formula	symmetry	system	theory	result
rhombohedral ScAl(BO₃)₂	R3̄	temperature: 300, grain: 20	Boltzmann equation in r2SCAN	BTE-calculated mean phonon thermal conductivity κph at room temperature using the r²SCAN functional 21.02 W m⁻¹ K⁻¹; smallest eigenvalue of the κL tensor at room temperature (r2SCAN-BTE) 19.28 W m⁻¹ K⁻¹; κph anisotropy ratio (max/min, 300 K, r2SCAN-BTE) 1.13; mean relative phonon linewidth at room temperature (BTE, r2SCAN) 0.84 %; r2SCAN BTE coherent share of κ_lat at room temperature 1.84 %; direction-averaged κL (r2SCAN, 300 K, 20 nm grains) 7.9 W m⁻¹ K⁻¹
triclinic PbAl₉P₉Te₂S₃₆	P1	-	HSE06 with spin-orbit coupling	energy gap Eg from the HSE06 hybrid functional with spin–orbit interaction 1.22 eV; VB-edge spin splitting Δv from HSE06 20 meV; linear spin-splitting coefficient at the valence band maximum (HSE06) 0.56 eV Å; relative weight of the Rashba component in the HSE06 valence-band-edge spin texture 6 %; HSE06 share of the spin texture along one axis near the VBM 99 %; overall single-axis fraction of the VBM spin texture (HSE06) 99 %
trigonal SrCaAg₂As₂ (011̄2)	P3̄m1	-	r2SCAN+rVV10	surface energy σ 0.92 J/m2
monoclinic SrIrO₄	Cm	-	r2SCAN meta-GGA	maximum on-site magnetic moment 0.33 μB; saturation magnetization 0.04 T
monoclinic Sb₄As₂Te₃	C2	-	r2SCAN+D4	ΔEf -0.04 eV/atom
stibioclaudetite (SbAsO3)	P21/c	-	DD-RSH-CAM with spin-orbit coupling	computed band-gap energy 5.44 eV
VCrGa2	I4/mmm	-	DFT (PBEsol)	net spin moment 0.00 Bohr magnetons per atom
monoclinic Tl₂VO₃	P2₁/m	-	r2SCAN+U	ρ 7.21 g/cm^3; formation energy with respect to competing phases 46 meV/atom
rhombohedral CsHf₂V₃O₁₂	R3̄c	-	r2SCAN+U	compression modulus 89 GPa
pyrite-type nickel disulfide	Pa3̄	-	Boltzmann equation in r2SCAN	r2SCAN BTE coherent share of κ_lat at room temperature 1.58 %; mean phonon Γ/ω (r2SCAN, 300 K) 0.9 %
ε-Cu₁₅Si₄	-	-	r2SCAN meta-GGA	ΔEf -0.08 eV/atom
cubic BaSrAuAs	F4̄3m	-	r2SCAN+rVV10	net spin moment 0.00 Bohr magnetons per atom